Computed values

CAM-B3LYP run on SbPSSe2 (Cm) (remark: doubtful: it includes the strain energy of another functional's geometry) finished: energy of mixing from P2SSe2 and Sb2SSe2 in the C2/m structure = 40.81 meV/atom